First-principles data

## In5Pt (P2_1/m)
PET-OMat-S (machine-learned potential) results
B_0: 44 GPa